First-principles data

When Hf3Mn2Ag [P4/mmm] is calculated with vdW-DF2, the mean atomic volume is 18.3 Å³ per atom.
We ran r²SCAN+D4 on monoclinic C7H8S [P21] ((010)-plane biaxial strain: +1.2%) and found that its mean atomic volume is 10.4 Å³ per atom.
When monoclinic Pb2SrCaTe4 [P2/m] is calculated with PBEsol, the mean atomic volume is 33.9 Å³ per atom.
When orthorhombic Mo2RuCo5 [Amm2] is calculated with PBEsol, the mean atomic volume is 11.6 Å³ per atom.
When trigonal LiIn2F6 [P321] is calculated with PBEsol, the mean atomic volume is 13.9 Å³ per atom.
We ran PBEsol on tetragonal Cs2InF5 [P4/mmm] ((001)-plane biaxial strain: -1.5%) and found that its mean atomic volume is 22.5 Å³ per atom.
We ran r2SCAN on cubic Tb3Ga5O12 [Ia-3d] and found that its mean atomic volume is 11.7 Å³ per atom.
When orthorhombic Ca2Zn4AlGa3 [C222] is calculated with SG4, the mean atomic volume is 18.5 Å³ per atom.